Cu2Au2Bi (P4/mbm) was studied in r2SCAN meta-GGA, where its magnitude of C_Q(Bi) equals 101 MHz and its highest ν_NQR(Bi) equals 16.9 MHz.